Within r2SCAN, TlCdBr3 (Pnma) is found to have a density of 6.05 g cm⁻³, an energy above the convex hull of competing phases of -12 meV per atom and a cohesion energy of 2.47 eV atom⁻¹. Within r2SCAN, the (110) surface of SrAl2SiO3N2 (P212121) is found to have a surface energy per unit area of 1.5 J/m². Sc2RaO2 (I4/mmm, tetragonal) was studied in r2SCAN+rVV10, where its magnetic moment per atom equals 0.0 Bohr magnetons per atom. Within r2SCAN, NbMoN (P4/nmm) is found to have a density of 9.05 g cm⁻³, an energy above the convex hull of competing phases of -6 meV per atom, a cohesion energy of 6.51 eV atom⁻¹ and a D(E_F) of 0.27 per eV per atom. Within r2SCAN, a (110)-oriented surface of CoZrSc2 (Pnma, orthorhombic) (without spin polarization) is found to have a surface energy per unit area of 1.6 J/m². Within r2SCAN+rVV10, a (10-1)-oriented surface of Ba2Sb3 (P21/c, monoclinic) (remark: perhaps lowered by a distortion) is found to have a surface energy per unit area of 0.6 J/m². A (102)-oriented surface of famatinite-type Cu3AsSe4 was studied in RPBE, where its OH adsorption energy using the revised PBE functional of Hammer, Hansen and Nørskov equals 0.63 eV, its E_ad of F using RPBE equals 0.40 eV and its RPBE adsorption energy of OH relative to that of F equals 0.23 eV. TaLi7O6 (P1, triclinic) was studied in r2SCAN, where its density equals 4.33 g cm⁻³, its energy above the convex hull of competing phases equals 15 meV per atom and its cohesion energy equals 4.97 eV atom⁻¹.